Simulation summary

With r2SCAN molecular dynamics, we obtain for one impact of a neutral 25 eV Br atom on clean monoclinic HfO2(-111) surface (perpendicular incidence, aimed 0.1 Å off the highest Hf atom, path 1.69 Å from O (at the top) and 0.10 Å from Hf (0.9 Å below the top), substrate at 0 K, depths from the host's highest atom, positive downward, negative above) (remark: the total energy wasn't well conserved; one trajectory, not a mean) a ΔPE at 1.2 fs of -0.08 eV, a ΔPE at 9.2 fs of -0.21 eV, a ΔPE at 17.3 fs of -0.51 eV, a ΔPE at 25.3 fs of -0.72 eV, a ΔPE at 33.5 fs of 3.20 eV and a ΔPE at 42.8 fs of 17.65 eV.